Simulation summary

The (001) surface of AgSbS2 [P2/c] (10.8 Å film) was studied in PBEsol, where its surface energy γ equals 0.26 J/m².

The (11-20) surface of C4TiVZr2 [R3m, no. 160] (7.9 Å thick layer) was studied in PBEsol, where its DOS within ~0.2 eV of EF equals 0.367 states/eV per atom.

Within rVV10, a 2D sheet of Bi5S4SbTe5 [Cm, no. 8] (1-layer-thick film) is found to have a hole effective mass mh* harmonically averaged over directions of 0.475 m₀.

Ir5Co [P2/m] was studied in r²SCAN, where its DOS within ~0.4 eV of EF equals 1.125 states/eV per atom.

Within PBEsol, the (001) surface of Co2Mn [Cmcm, no. 63] (3.9 Å thick layer) is found to have a surface energy γ of 3.01 J/m².

Al4GaP2As3 [Cm] was studied in r²SCAN, where its mean interatomic distance between aluminum and its 4 nearest neighbouring atoms equals 2.419 Å and its mean interatomic distance between gallium and its 4 nearest neighbouring atoms equals 2.429 Å.

Within GFN1-xTB (tight binding), Bi3Te2Se2 [C2/m] (remark: doubtful: it relaxed to a cell whose proportions differ from the given one's by over 8%) is found to have a Voigt–Reuss–Hill shear modulus of 8.93 GPa, a Young's modulus (Voigt–Reuss–Hill average) of 25.48 GPa and a Poisson's ratio (Hill) of 0.426.

Within MACE-MPA-0+D3(BJ) (machine-learned potential), Cd4HgSe4Te4Zn3 [Cm, no. 8] is found to have an enthalpy of formation of -0.39 eV atom⁻¹.

The (001) surface of titanium(IV) selenide (TiSe2) [Fd-3m, no. 227] (12.6 Å thick layer) was studied in PBEsol, where its WF equals 5.46 eV.

Ti3Pd5 [P4/mmm] was studied in SCAN, where its DOS within ~0.4 eV of EF equals 0.649 states/eV per atom.

Within PBEsol, the (100) surface of stannite Cu2CdSiTe4 [I-42m] (15.2 Å film) is found to have a valence band maximum below the vacuum level of 5.23 eV.

The (100) surface of Au2GaLaSn [P4/nmm, no. 129] (9.1 Å thick layer) was studied in HISS+SOC, where its WF equals 4.22 eV.

Within PET-OMat-S (machine-learned potential), MoSiTi [P-62m, no. 189] is found to have an elastic tensor component C44 of 90.19 GPa, a Poisson's ratio (Hill) of 0.304, an isotropic aggregate VP of 6.864 km s⁻¹, a polycrystalline shear wave velocity of 3.645 km s⁻¹ and a Debye characteristic temperature from elastic data of 489.9 K.

Within HSE06, a neutral oxygen vacancy (site 4 of 4) in alpha-potassium lutetium double tungstate (24-atom host supercell, chemical potentials taken from the elemental phases) (remark: doubtful: it includes the strain energy of another functional's geometry) is found to have a formation enthalpy of 5.55 eV.

Within r²SCAN, Zr2GaSb3 [P-4m2] is found to have a cell length a of 3.930 Å and a lattice parameter c of 8.780 Å.

A substitutional lithium impurity at the silver site in delafossite silver indium oxide [R-3m, no. 166] (on 1 of 7 sublattice sites) was studied in HSE06, where its theoretical largest gap near EF equals 1.834 eV and its theoretical HOMO-LUMO gap equals 1.834 eV. As measured, undoped AgInO2 (α, delafossite, R-3m) has a band gap of 1.92 eV.

GeLaRh [I41md, no. 109] was studied in HSE06, where its theoretical E_gap equals 0.00 eV.

The (100) surface of Al2As2Ga3Sb3 [I-4m2, no. 119] (8.4 Å thick layer) was studied in HSE06 (remark: doubtful: the cells may differ in a second way, such as a distortion that only some of them made, so their differences needn't come from the stated change), where its theoretical direct band gap equals 1.286 eV.

Within HSE06, the (010) surface of Rb2CaZn2S4 [C2/m] (7.9 Å film) is found to have a valence band maximum below the vacuum level of 4.88 eV.

Within rMS-RPBEl, the (101) surface of Ag5Cu2 [I4/mmm] (11.3 Å film) (remark: doubtful: it includes the strain energy of another functional's geometry) is found to have a surface energy γ of 1.02 J/m².

A substitutional fluorine impurity at the oxygen site in ilmenite-type cadmium metastannate (on 1 of 24 sublattice sites) was studied in HSE06, where its theoretical largest gap near EF equals 2.414 eV and its theoretical HOMO-LUMO gap equals 0.000 eV. In experiments on undoped CdSnO3 (ilmenite, R-3), the band gap is 3.07 eV.

A neutral Y-on-Al antisite in YAlSn2 [P4/mmm] (32-atom cell, from the pure elements) was studied in OFR2 (remark: doubtful: it includes the strain energy of another functional's geometry), where its formation enthalpy equals -1.10 eV.

The (110) surface of VMnCoSi [F-43m] (4.0 Å film) was studied in LDA+SOC (remark: doubtful: it includes the strain energy of another functional's geometry), where its surface energy γ equals 2.67 J/m².

Within r²SCAN, the (010) surface of Ca4O5Sr [C2/m, no. 12] (3.4 Å thick layer) is found to have a surface energy γ of 1.25 J/m².

Within PBEsol, SrZn2P2 [I4/mmm] is found to have a bulk elastic modulus of 64 GPa.

A neutral copper interstitial in F6KNaTi [P312, no. 149] (supercell of 27 atoms) was studied in LDA, where its total spin magnetic moment of the cell equals 1 μB and its highest spin moment of any atom equals 0.377 μB.

Ba2MgPd4Sb3 [P-4m2] was studied in PBEsol, where its DOS within ~0.4 eV of EF equals 0.465 states/eV per atom.

Within PBEsol, the (110) surface of CaMgYZn [P4mm] (5.0 Å film) is found to have a DOS within ~0.2 eV of EF of 0.780 states/eV per atom.

Within r2SCAN+rVV10, a substitutional lithium impurity at the indium site in cadmium indium oxide (CdIn2O4) [I41/amd, no. 141] (on 1 of 8 sublattice sites) is found to have a theoretical largest gap near EF of 1.550 eV and a theoretical HOMO-LUMO gap of 0.000 eV.

Within HSE06, a substitutional tellurium impurity at the selenium site in Cd2MgSSe2 [Cmc21, no. 36] (on 1 of 12 sublattice sites) is found to have a cell length a of 12.80 Å, a length of lattice vector b of 7.357 Å, a lattice parameter c of 6.910 Å, a ⟨d⟩ from the doped site to its 4 NNs of 2.784 Å and a relative change in volume per atom of 1.191 %.

beta-gallium monosulfide [P63/mmc, no. 194] was studied in HSE06+D3(BJ), where its theoretical largest gap near EF equals 2.224 eV and its theoretical HOMO-LUMO gap equals 2.224 eV. When it is measured, the band gap is 2.5 eV.

A substitutional silicon impurity at the arsenic site in rock-salt indium monoarsenide [Fm-3m, no. 225] (6.25% Si doping) was studied in r²SCAN, where its cell length a equals 5.682 Å and its relative change in volume per atom equals 0.005 %.